Simulation summary

ZrNb3 (P4/nmm) / isotropic Eliashberg theory in PBEsol / isotropic Migdal–Eliashberg critical temperature 17.8 K [experiment: Nb0.75Zr0.25 (alloy, bcc, Im-3m): superconducting temperature = 10.6 K]
Cs2PoSe3 (Cm) / r²SCAN+rVV10 / V/N 37.2 Å^3/atom
R-Nb2O5 / r²SCAN+rVV10 / minimum optical vibrational frequency 124 cm⁻¹ / frequency of the highest optical mode at the Γ point (LO–TO splitting included) 996 cm⁻¹
Cs2CaSnH6 (P4mm) / r2SCAN / net spin moment 0.00 μB per atom